DFT results

| Compound | System | Theory | Remark | Bader atomic charge of Ru [e] | Combined Bader charge of the ligands [e] | Displacement of the Ru atom away from the surface [Å] | Minimum Ru-surface bond length [Å] | Number of bonds still linking the Ru atom to the surface |
|---|---|---|---|---|---|---|---|---|
| Ru(0001) with an adatom | added Ru atom (originally bonded to 3 Ru) carrying 3 hfac, 1.57 nm² cell | r2SCAN+rVV10 | crowded by its periodic images; its electronic state is in doubt | 1.18 | -3.78 | 0.41 | 2.59 | 2 |